Simulation summary

formula & symmetry & system & functional & remark & result \\
\hline
AlN & P6$_3$mc, #186 & recoiling N atom, WZ, PKA coordinated by 4 Al, 192 atoms, 0 K, [-0.37 1 -0.63 0.32] recoil, 20° to a PKA→bonded neighbor vector, impact parameter b = 0.7 Å for Al 1.8 Å downrange & r2SCAN molecular dynamics & not checked against measurements & energy stored in the relaxed damage (after a recoil of 39.1 eV) 9.42 eV; energy stored in the relaxed damage (after a recoil of 42.8 eV) 9.49 eV \\
SiC & F-43m & recoiling C atom, bonded to 4 Si, 184-atom cell at 0 K, kicked along [0.75 0.4 1], 54° from pointing at a bonded neighbour, on a line that passes 1.0 Å from the C atom 2.9 Å ahead, one trajectory after a recoil of 27.1 eV & PBEsol on r2SCAN geometries & not checked against measurements; run without spin, though a magnetic state lies lower & energy stored in the relaxed damage 10.52 eV \\